Calculated properties

Ag2NiSn in Fm-3m; GGA-PBE; density of states within about 0.2 eV of the Fermi level: 0.540 states/eV per atom; mean Fermi velocity: 5.986 10⁵ m/s
α-nickel sulphide in P63/mmc, #194, -1% equibiaxial strain in (0001); GGA-PBEsol; density of states within about 0.2 eV of the Fermi level: 0.601 states/eV per atom; mean Fermi velocity: 3.614 10⁵ m/s; energy relative to the unstrained cell: 2.089 meV/atom; mean in-plane stress, positive in tension: -2.510 GPa
AgSbTeSe in R3m, on the lattice of AuSbTeSe; LAK (remark: doubtful); density of states within about 0.2 eV of the Fermi level: 0.083 states/eV per atom
Ni4AgCuSn2 in R-3m, #166, uniaxially strained by +0.8% along [1-100]; GGA-PBE; density of states within about 0.2 eV of the Fermi level: 0.563 states/eV per atom; energy relative to the unstrained cell: 0.166 meV/atom; uniaxial stress, positive in tension: 0.354 GPa
ZrSeTe, 2D sheet; PBE+SOC; density of states within about 0.2 eV of the Fermi level: 0.271 states/eV per atom
Ni4ZnPb in P-6m2, #187; GGA-PBEsol (remark: doubtful); density of states within about 0.2 eV of the Fermi level: 0.690 states/eV per atom
H-phase Ti2AlC, under an applied pressure of 3 GPa; GGA-PBE; density of states within about 0.2 eV of the Fermi level: 0.348 states/eV per atom
Sr2ZrPbS6 in P-3m1, #164, under an applied pressure of 4.5 GPa; DFT-LDA; density of states within about 0.2 eV of the Fermi level: 0.225 states/eV per atom